{"compound": "tetragonal Mn11FePt4Pd2Ni2", "space_group": "I4mm", "method": "r2SCAN meta-GGA", "remark": "doubtful: it relaxed to a cell whose proportions differ from the given one's by over 8%", "calculated band gap [eV]": 0.0}
{"compound": "monoclinic Sc2Zr3C4", "space_group": "C2/m", "system": "Ta atom occupying a Zr lattice site (TaZr) (6-fold site), 1 out of 9", "method": "r²SCAN+SOC", "electronic density of states near the Fermi level (within about 0.4 eV) [states/eV per atom]": 0.321}
{"compound": "Ti2Ni", "system": "film, in (101) orientation,, approx. thickness: 14 Å, orientation: {310} (parent cubic basis), substitution: Zr for outermost Ti", "method": "r2SCAN meta-GGA", "calculated band gap [eV]": 0.0}
{"compound": "monoclinic ScWN3", "space_group": "P2_1/m", "method": "DFT-LDA", "calculated lowest direct bandgap [eV]": 1.625}
{"compound": "In5N2PAs2", "space_group": "Imm2", "method": "SevenNet-0 (machine-learned potential)", "V/N [Å³ per atom]": 23}
{"compound": "K2CdGeSe4", "space_group": "I-42m", "system": "(001) surface, 16.9 Å film", "method": "GGA-PBEsol", "remark": "doubtful: the gap is so narrow that the bands may be crossed or inverted", "calculated band gap [eV]": 0.0}
{"compound": "Sr2ZnPAs", "space_group": "Cmc21", "system": "(100) surface, 6.3 Å film", "method": "GGA-PBEsol", "surface energy per unit area [J/m²]": 1.0}
{"compound": "tetragonal LiCd2GaS4", "space_group": "I-42m", "system": "Au atom occupying a Cd lattice site (AuCd), 1 out of 8", "method": "r2SCAN meta-GGA", "remark": "doubtful: two programs disagree under PBEsol", "average bond length at the dopant site (4 nearest neighbors) [Å]": 2.480}
{"compound": "tetragonal HfCu4Zn4", "space_group": "I4/mmm", "system": "Li atom occupying a Zn lattice site (LiZn), 1 out of 12", "method": "HSE06 hybrid DFT", "substitution energy E_sub [eV]": -0.2}
{"compound": "monoclinic Ba2HgAsSb(100) surface", "space_group": "P2_1/m", "system": "15.3 Å thick film", "method": "r2SCAN meta-GGA", "electron affinity (EA) [eV]": 2.6}
{"compound": "tetragonal FeRh4AuGa2", "space_group": "P4/mmm", "method": "HSE12s", "remark": "doubtful: it relaxed to a cell whose proportions differ from the given one's by over 8%", "calculated band gap [eV]": 0.0}
{"compound": "alpha-germanium monotelluride", "space_group": "R3m", "system": "C atom occupying a Ge lattice site (CGe), 1 out of 27", "method": "r²SCANh", "calculated widest gap in the density of states around E_F [eV]": 0.761, "calculated E_gap (HOMO-LUMO) [eV]": 0.761, "experimental value": "undoped GeTe (R3m): optical gap = 0.5 eV"}
{"compound": "tetragonal La2VIr4Si3", "space_group": "P-4m2", "method": "r2SCAN meta-GGA", "electronic density of states near the Fermi level (within about 0.4 eV) [states/eV per atom]": 0.571, "spin polarization ratio near the Fermi energy [%]": -6.93, "highest spin magnetic moment among all atomic sites [Bohr magnetons]": 0.931}
{"compound": "tetragonal KAuH3", "space_group": "I4/mmm", "method": "HISS", "calculated widest gap in the density of states around E_F [eV]": 3.103, "calculated E_gap (HOMO-LUMO) [eV]": 3.103}
{"compound": "monoclinic Rh2Ga5(001) surface", "space_group": "C2/c", "system": "3.6 Å thick film", "method": "GGA-PBEsol", "electronic density of states near the Fermi level (within about 0.2 eV) [states/eV per atom]": 0.767}
{"compound": "rhombohedral LiMnCl3", "space_group": "R-3", "method": "SevenNet-0 (machine-learned potential)", "V/N [Å³ per atom]": 21}